Computed values

removal of one bromine atom from an isolated IrBr(CO)2 molecule to leave Ir(CO)2; B2GP-PLYP-D3(BJ)//ωB97X-D3(BJ) (remark: not checked against measurements; includes a large, rough spin-orbit shift); BDE at 0 K 3.49 eV
the gas-phase dissociation [NbCl5]2 → NbCl5 + NbCl5; r2SCAN-D4//ωB97X-D3(BJ) (remark: not checked against measurements); BDE at 0 K 0.47 eV
gas-phase dissociation GeMeI3 → GeI3 + CH3; PBE0-D3(BJ)//ωB97X-D3(BJ) (remark: not checked against measurements); BDE at 0 K 2.86 eV
removal of one chlorine atom from an isolated CrO2Cl molecule to leave CrO2; ωB97M-V//ωB97X-D3(BJ) (remark: not checked against measurements; the double hybrid and the other functionals disagree); BDE at 0 K 3.47 eV
gas-phase dissociation IrMeCl3 → IrMeCl2 + Cl; r2SCAN-D4//ωB97X-D3(BJ) (remark: not checked against measurements); BDE at 0 K 2.56 eV
gas-phase dissociation ZnMe(NMe2) → Zn(NMe2) + CH3; B2GP-PLYP-D3(BJ)//ωB97X-D3(BJ) (remark: not checked against measurements); BDE at 0 K 3.16 eV
the gas-phase dissociation VOCl → VO + Cl; ωB97M-V//ωB97X-D3(BJ) (remark: not checked against measurements); BDE at 0 K 4.53 eV
gas-phase dissociation SnMe3(NH2) → SnMe3 + NH2; ωB97M-V//ωB97X-D3(BJ) (remark: not checked against measurements); BDE at 0 K 3.31 eV
gas-phase dissociation BMe2(NHtBu) → BMe2 + NHtBu; ωB97M-V//ωB97X-D3(BJ) (remark: not checked against measurements); BDE at 0 K 5.56 eV
the gas-phase dissociation TiCp(NH2) → Ti(NH2) + Cp; B2GP-PLYP-D3(BJ)//ωB97X-D3(BJ) (remark: not checked against measurements); BDE at 0 K 4.51 eV
gas-phase dissociation SiF2(NMe2) → SiF(NMe2) + F; B2GP-PLYP-D3(BJ)//ωB97X-D3(BJ) (remark: not checked against measurements); BDE at 0 K 4.48 eV
the gas-phase dissociation In(EtCp)Me → In(EtCp) + CH3; ωB97M-V//ωB97X-D3(BJ) (remark: not checked against measurements); BDE at 0 K 0.24 eV
removal of one hydrogen atom from an isolated CF3CH2 molecule to leave CF3CH, parent molecule: 2,2,2-trifluoroethyl radical; ωB97M-V//ωB97X-D3(BJ) (remark: not checked against measurements); BDE at 0 K 4.80 eV
the gas-phase dissociation WOCl4(PMe3) → WOCl4 + PMe3; r2SCAN-D4//ωB97X-D3(BJ) (remark: not checked against measurements); BDE at 0 K 1.03 eV
reaction BF(NH2)2(g) → BF(NH2)(g) + NH2(g); r2SCAN-D4//ωB97X-D3(BJ) (remark: not checked against measurements); BDE at 0 K 5.25 eV
the gas-phase dissociation AlCl2(NSi2H6) → AlCl(NSi2H6) + Cl; B2GP-PLYP-D3(BJ)//ωB97X-D3(BJ) (remark: not checked against measurements); BDE at 0 K 4.99 eV